Crystal	Symmetry	System	Method	Largest spin moment on one atom [μB]
tetragonal Rb2Hf2O5	No. 123	neutral Hf vacancy, 36-atom cell	r2SCAN	0.501